Calculated properties

[HSE06 + a hydrogenic model with r2SCAN's band mass] diamond-cubic germanium [Fd3̄m], Clᵢ defect (remark: an unsure finite-size correction; a lower state may be missing; spin-orbit coupling matters here, and is left out; too shallow, from the light mass at Γ; this method missed its lab check): ε(+/0) − Ev = 0.76 eV, Ec − ε(+/0) = 0.00 eV
[rev-vdW-DF2] bare monoclinic HfO2(-111), ordered monolayer of the thiol C12H23F3S (R-SH → RS* + H*, R = 12,12,12-trifluorododecyl, H* on a surface anion), 2.29 molecules per nm², 1 per cell (remark: this kind of calculation missed its lab check): z_max(molecules) − z_max(uncoated surface), excluding H atoms = 8.5 Å
[r²SCAN] glassy InGaZnO₄, O atom (bonded to 1 In, 1 Ga and 2 Zn; 3.46 Å from the defect) at an O vacancy (charge 0; the missing O was bonded to 1 Ga and 3 Zn; nearest metals Zn at 1.7 Å, Zn at 1.8 Å, Ga at 1.8 Å, Zn at 2.6 Å and In at 3.4 Å) (remark: not checked against measurements; a learned potential made the glass; with the core hole its sign may differ): initial-state O 1s core-level binding energy shift relative to the O average in the defect-free film = 0.75 eV, initial-state contribution to the O 1s binding energy shift, referenced to the same atom with no defect present = 0.04 eV
[ωB97M-V//ωB97X-D3(BJ)] the gas-phase dissociation CaCl2⁺ → CaCl + Cl⁺ (remark: not checked against measurements): energy of dissociation at 0 K = 8.29 eV